First-principles data

* Sr2CaRuSe6 [I4/m, No. 87]: rev-vdW-DF2 formation enthalpy -1.11 eV per atom
* HfNi2Si2 [I4/mmm, No. 139], pressurized to 15 GPa: PBEsol lowest zone-centre optic mode frequency (negative when imaginary) 163.7 cm^-1